First-principles data

SO2 in Fm-3m; SevenNet-0 (machine-learned potential) (remark: doubtful: it includes the strain energy of another functional's geometry); energy of formation: 0.7 eV/atom
VIr$_2$ in Cmcm, orthorhombic; DFT (LDA) (remark: doubtful: it includes the strain energy of another functional's geometry); energy of formation: -0.4 eV/atom
W4Ir3RhCo2 in C2; rMS-RPBEl (remark: doubtful: it includes the strain energy of another functional's geometry); energy of formation: -0.1 eV/atom
Ba$_2$PbTeO$_6$ in C2/m, monoclinic; DFT (LDA) (remark: doubtful: it includes the strain energy of another functional's geometry); energy of formation: -2.2 eV/atom
NbC in Immm, orthorhombic; DFT-HSE06; energy of formation: -0.7 eV/atom; vs experiment: NbC (cubic, Fm-3m): formation enthalpy = -33.6 kcal/mol
Mg$_2$Pd$_2$Ga in Immm, orthorhombic; DFT-r2SCAN; energy of formation: -0.6 eV/atom
YIr2GeP in I4mm; DFT-r2SCAN; energy of formation: -0.9 eV/atom
Sc$_2$Pd$_3$Ag in P4mm, tetragonal; DFT (LDA) (remark: doubtful: it includes the strain energy of another functional's geometry); energy of formation: -0.7 eV/atom
Ni$_2$BrCl$_3$ in P1, triclinic, P1-ordered, unlike-pair fraction 36%; DFT (LDA) (remark: doubtful: it includes the strain energy of another functional's geometry); energy of formation: -0.6 eV/atom
Sc$_5$HfN$_6$ in C2/m, monoclinic; DFT-PBEsol; energy of formation: -2.1 eV/atom
Ga$_5$AlSb$_3$As$_3$ in P3m1, trigonal; PET-OMAD-S (machine-learned potential); energy of formation: -0.2 eV/atom
LuTiZr$_6$ in P-6m2, hexagonal; DFT-PBEsol; energy of formation: 0.0 eV/atom